Nb1 O4 Sn1 (Cmmm) | vdW-DF2 | DOS within ~0.2 eV of E_F: 0.298 states/eV per atom
Bi2 Hf3 S3 (P-62m) | PBE | DOS within ~0.2 eV of E_F: 0.224 states/eV per atom